Calculated properties

When ordered Sn0.625Si0.375 [P3m1, trigonal] is calculated with GFN1-xTB (tight binding), the elastic constant C44 is 14.03 GPa, the Poisson's ratio (Hill average) is 0.377, the Vickers hardness (empirical estimate) is 2.597 GPa, the longitudinal speed of sound in a polycrystal is 4.252 km/s, the transverse speed of sound in a polycrystal is 1.890 km/s and the elastic Debye temperature is 206.2 K.
When Cd3In [Pm-3m, cubic] (fixed NbCd3 cell) is calculated with r2SCAN, the elastic constant C44 is 6.95 GPa, the Poisson's ratio (Hill average) is 0.433, the longitudinal speed of sound in a polycrystal is 3.713 km/s, the transverse speed of sound in a polycrystal is 1.272 km/s and the elastic Debye temperature is 159.8 K.
We ran r2SCAN on L12 MnNi3 and found that its elastic constant C44 is 143.1 GPa, its largest spin moment on one atom is 3.617 μB, its Poisson's ratio (Hill average) is 0.280, its longitudinal speed of sound in a polycrystal is 6.095 km/s, its transverse speed of sound in a polycrystal is 3.368 km/s and its elastic Debye temperature is 499.7 K. In experiments on MnNi3 (Pm-3m), the ordered moment is 3.18 μB (powder, for Mn, ordered, W = 0.905, neutron diffraction).
When Al6N5P [P3m1] is calculated with PET-MAD-S 1.6 (machine-learned potential), the elastic constant C44 is 88.77 GPa.
We ran SevenNet-l3i5 (machine-learned potential) on CdSnN2 [P3m1] and found that its elastic constant C44 is 29.57 GPa, its Poisson's ratio (Hill average) is 0.356, its longitudinal speed of sound in a polycrystal is 4.895 km/s, its transverse speed of sound in a polycrystal is 2.315 km/s and its elastic Debye temperature is 305.0 K.
When ordered Al0.5Ga0.5N [R-3m, rhombohedral] (fixed ScGaN2 cell) is calculated with PET-OMAD-S+D3(BJ) (machine-learned potential), the elastic constant C44 is 57.51 GPa, the Poisson's ratio (Hill average) is 0.274, the longitudinal speed of sound in a polycrystal is 6.566 km/s, the transverse speed of sound in a polycrystal is 3.665 km/s and the elastic Debye temperature is 562.9 K.
When NbZrPb2O6 [P4/mmm, tetragonal] is calculated with SevenNet-0 (machine-learned potential), the elastic constant C44 is 41.28 GPa.
When Al5AuS8 [F-43m, cubic] is calculated with PBE, the elastic constant C44 is 49.37 GPa, the Poisson's ratio (Hill average) is 0.328, the longitudinal speed of sound in a polycrystal is 5.978 km/s, the transverse speed of sound in a polycrystal is 3.024 km/s and the elastic Debye temperature is 379.2 K.
We ran PET-MAD-S 1.6 (machine-learned potential) on MgLiC12 [P6/mmm, hexagonal] and found that its elastic constant C44 is 14.16 GPa and its Poisson's ratio (Hill average) is 0.231.
We ran r2SCAN on AlGa2AsSb2 [P3m1, trigonal] (remark: doubtful) and found that its elastic constant C44 is 32.01 GPa, its Poisson's ratio (Hill average) is 0.255, its Vickers hardness (empirical estimate) is 5.123 GPa, its longitudinal speed of sound in a polycrystal is 4.560 km/s, its transverse speed of sound in a polycrystal is 2.614 km/s and its elastic Debye temperature is 288.1 K.
When Al2Co6NbHfTa2 [P3m1, trigonal] is calculated with MACE-MPA-0 (machine-learned potential), the elastic constant C44 is 41.70 GPa.
When Al2CuRu [P4/mmm, tetragonal] is calculated with PET-OMat-S (machine-learned potential), the elastic constant C44 is 99.21 GPa.